Formula	Case	Theory	Remark	Result
amorphous In-Ga-Zn-O (In:Ga:Zn = 10:1:1)	Zn atom (bonded to 5 O at 2.01 to 2.44 Å), defect-free, quenched sample 6	r²SCAN	such values missed their lab check; a learned potential made the glass	quadrupole coupling C_Q of ⁶⁷Zn -16.2 MHz; field-gradient asymmetry η 0.89
aqueous reaction of HF with [In(OH)3-NH2]⁻, a cluster representing InN in base, to break the In-N bond	3 further explicit waters, etchant at 1 mol/L, a path on which the metal first binds the new group	ωB97M-V/C-PCM//B3LYP-D4	this method missed its lab check; the change with temperature is unreliable; the metal has fewer neighbors than in many solids, so may react far more easily than its film; the metal may hold too few waters; ωB97M-V's barriers on metals are below measured ones	log10 of the Eyring rate per bond in s⁻¹ (80 °C, 1 mol/L of etchant) 7.5